Calculated properties

Pd4NiCuSn2 (Pmmm) by DFT-PBEsol => density of states within about 0.4 eV of the Fermi level 0.396 states/eV per atom, shear modulus (Hill average) 60.49 GPa, Young's modulus (Hill average) 162.5 GPa, Poisson's ratio (Hill average) 0.344
NS$_{15}$Sc$_8$Sn$_4$ (I4/mmm) by DFT (LDA) (remark: doubtful: the average over energy may be far from the value at the Fermi level itself, and can even change the other way) => density of states within about 0.4 eV of the Fermi level 0.292 states/eV per atom
YScHg4 (P-1) by GAM (remark: doubtful: the cells may differ in a second way, such as a distortion that only some of them made, so their differences needn't come from the stated change) => density of states within about 0.4 eV of the Fermi level 0.750 states/eV per atom
Ag$_2$Au (P$\bar{6}$2m), Pd on the Au site (site 1 of 2), 1-in-9 replacement by revTPSS => density of states within about 0.4 eV of the Fermi level 0.289 states/eV per atom